Computed values

| compound | case | method | remark | shortest adsorbate–surface N–Ti distance [Å] |
|---|---|---|---|---|
| atomic N adsorbed on bare TiN(111), ending in Ti | coverage 1.08 per nm² | vdW-DF2 | - | 1.96 |
| Hf(NEtMe)4 adsorbed on bare C54-TiSi2(001) | coverage 0.64 per nm², intact | rev-vdW-DF2 | the thin slab distorts; the surface is metastable, as it has a lower form | 2.13 |